Calculated properties

Task: estimate the HSE06+rVV10 on r2SCAN+rVV10 geometries result for one Na atom on free-standing pristine monolayer 1T-HfSe2 (remark: the same calculation in r2SCAN+rVV10 missed its lab check; may not be converged).
Answer: energy at the penetration transition state, referenced to the free atom 2.46 eV